{"formula": "monoclinic Al4Cu2W2Nb", "sg": "C2/m, no. 12", "xc": "r²SCAN", "remark": "doubtful: the cell and its end members may not have kept one structure", "energy relative to the composition-weighted average of W3Cu2Al4 and Nb3Cu2Al4 in their C2/m forms [meV per atom]": 13.12}